Task: estimate the r2SCAN result for Co on Ta's site in Ta in P42/mnm (the lowest of the inequivalent sites).
Answer: Bader charge on Co -1.08 e, Co site moment, m(Co) 1.05 Bohr magnetons, Ω_rel -9.1 Å³ and shortest cobalt-tantalum distance 2.59 Å